Simulation summary

| crystal | space group | case | functional | remark | result |
|---|---|---|---|---|---|
| LaVO4 | I41/a | - | r2SCAN | - | density 5.220 g/cc; mean nearest-neighbour distance 1.851 Å; lattice constant a 5.199 Å; unit-cell edge length c 11.95 Å; average V-site bond length (4 nearest neighbors) 1.718 Å |
| Cu2GaS4Y | I-4 | - | MACE-MPA-0 (machine-learned potential) | - | C44 11.18 GPa; ν_VRH 0.413; aggregate compressional wave velocity V_P 4.352 km/s; polycrystalline shear wave velocity 1.671 km/s; θ_D from elastic constants 203.4 K |
| OScZr | P4/nmm | - | r2SCAN | - | density of states within about 0.2 eV of the Fermi energy 0.664 states/eV per atom; Drude plasma energy ħω_p averaged over directions 3.669 eV; ħω_p,ab 3.602 eV; ω_p ∥ c 3.800 eV; bulk resistivity × MFP, directional mean 12.63 10⁻¹⁶ Ω m²; product of resistivity and electron mean free path in the ab plane 13.21 10⁻¹⁶ Ω m² |
| ordered Cd0.25Zn0.75S0.75Te0.25 | Cm | uniaxially strained by +1.5% along [100] | mBJ | - | computed minimum direct energy gap 1.518 eV |
| Nb3NiPd2Ti6 | Cmmm | - | BEEF-vdW | - | density of states within about 0.4 eV of the Fermi energy 1.094 states/eV per atom |
| magnesium boron nitride | P4/mmm | at a pressure of 8 GPa | WC | - | computed E_g 0.2 eV |
| CHf4N2 | I-4m2 | - | r2SCAN+D3(BJ)-ATM+SOC | - | density of states within about 0.2 eV of the Fermi energy 0.522 states/eV per atom |
| ordered PtSi0.75Ge0.25 | Pm | - | PBEsol | without LO-TO splitting | highest-frequency Γ mode without LO–TO splitting 398 cm^-1 |
| As4Te3 | R-3m | - | HSE06 | - | E_form 0.1 eV atom⁻¹ |
| Rb2AsBr5 | I4mm | - | r2SCAN | without LO-TO splitting | highest-frequency Γ mode without LO–TO splitting 280 cm^-1 |
| C54-titanium disilicide | - | - | r2SCAN | - | electron-phonon coupling strength λ 0.297; average distance an electron travels between collisions at 300 K 12.12 nm |
| Nb6PdTa | Pm-3 | - | r2SCAN | - | volume per atom 18 Å³ per atom |
| ordered SrZr0.5Ti0.5O3 | C2/m | +1.6% equibiaxial strain in (001) | rMS-RPBEl | - | computed minimum direct energy gap 2.782 eV |
| NaScSe2 | I-42d | - | r2SCAN | doubtful: it relaxed to a cell whose proportions differ from the given one's by over 8% | low-frequency dielectric constant 7 |
| InN3Sc2 | P-3m1 | uniaxially strained by +0.5% along [0001] | LDA | - | volume per atom 11 Å³ per atom |
| SrNiSiN | P4/nmm | - | PBEsol | - | C33 207.3 GPa; C44 52.17 GPa; ν_VRH 0.298; aggregate compressional wave velocity V_P 5.936 km/s; polycrystalline shear wave velocity 3.186 km/s; θ_D from elastic constants 427.8 K |
| Li2RaSe4Si | I-42m | - | HISS | - | θ_D from elastic constants 226.2 K |
| Bi3Cd4Cs | P4/mmm | - | r2SCAN+SOC | - | volume per atom 35 Å³ per atom |
| ordered Fe2Pt2Al0.5Ga0.5 | P2/m | - | PBEsol | - | density 13.64 g/cc; mean nearest-neighbour distance 2.573 Å; lattice constant a 5.797 Å; lattice parameter b 3.734 Å; unit-cell edge length c 6.193 Å; angle β between the conventional lattice vectors a and c 92.34 degrees |
| LiSe2Zr | P-3m1 | uniaxially strained by +0.75% along [0001] | MACE-MPA-0 (machine-learned potential) | - | lowest zone-center optical phonon frequency (negative if imaginary) 127.1 cm^-1 |
| TiPtPd2 | P4/mmm | - | r2SCAN | - | bulk modulus 219 GPa |
| AlO6Sr2V | Fm-3m | - | PBEsol | - | volume per atom 11 Å³ per atom |
| As2CsCu3K2 | R-3m | at a pressure of 2 GPa | r2SCAN | - | change in cell volume -6.270 % |
| MgZr2Pd3 | P4/mmm | - | PBEsol | without LO-TO splitting | highest-frequency Γ mode without LO–TO splitting 270 cm^-1 |
| IrLaPdY | F-43m | - | PET-OMat-S (machine-learned potential) | - | aggregate compressional wave velocity V_P 3.595 km/s; polycrystalline shear wave velocity 1.579 km/s; θ_D from elastic constants 188.2 K |
| V2PdAgS4 | P-3m1 | - | PET-MAD-S 1.6 (machine-learned potential) | - | volume per atom 17 Å³ per atom |
| NbNi2 | I4/mmm | - | LDA | - | density of states within about 0.2 eV of the Fermi energy 0.593 states/eV per atom; avg. Fermi velocity v_F 3.412 10⁵ m/s |
| ZrSn2S4Se2 | Cm | +1.5% biaxial strain in the (010) plane | HSE06+D3(BJ) | - | lowest zone-center optical phonon frequency (negative if imaginary) 40.70 cm^-1 |
| alpha-tantalum | - | ε = +2% along [001], all other strain components zero | PBEsol | - | product of resistivity and electron mean free path in the ab plane 4.162 10⁻¹⁶ Ω m²; out-of-plane (c-axis) ρλ product 4.369 10⁻¹⁶ Ω m²; energy difference ΔE with respect to the unstrained lattice 6.136 meV atom⁻¹; axial stress under uniaxial loading (tensile positive) 5.271 GPa |
| GeInPt6 | I-42m | - | HSE06 | - | E_form -0.5 eV atom⁻¹ |
| AcCsSe2 | P6_3/mmc | fixed CsAcS2 cell | DD-r2SCANH | - | computed E_g 3.9 eV |
| Hf4NiZn | Cmmm | - | PBEsol | - | lowest zone-center optical phonon frequency (negative if imaginary) 51.11 cm^-1 |